Cs3KAu2AsP (space group No. 6) was studied in r²SCAN, where its avg. distance from P to its 2 NNs equals 2.389 Å and its avg. distance from As to its 2 NNs equals 2.510 Å.
Within HSE, Ga4B2N4AsP (space group No. 8) is found to have an avg. distance from P to its 2 NNs of 1.985 Å and an avg. distance from As to its 2 NNs of 2.062 Å.
Ba3In2As3P (space group C2) was studied in r²SCAN, where its avg. distance from P to its 2 NNs equals 2.594 Å and its avg. distance from As to its 2 NNs equals 2.703 Å.
Within r²SCAN, SrAlSiP3 (space group No. 4) is found to have an avg. distance from P to its 2 NNs of 2.280 Å.
Within HSE, Mg2Bi2AsP (space group No. 5) is found to have an avg. distance from P to its 2 NNs of 2.550 Å and an avg. distance from Bi to its 2 NNs of 2.701 Å.